Calculated properties

We ran DFT (r2SCAN) on tetragonal AlMn2Si [I4/mmm, #139] (nonmagnetic calculation) and found that its volume is 11.2 Å³ per atom. We ran vdW-DF-cx on monoclinic PtHfSe4 [C2/m, #12] and found that its volume is 23.0 Å³ per atom. We ran DFT (r2SCAN) on GdTaS4 [C2/c] and found that its volume is 22.0 Å³ per atom. When trigonal AlGa3Se2S2 [P3m1, #156] is calculated with SevenNet-l3i5+D3(BJ) (machine-learned potential), the volume is 23.2 Å³ per atom.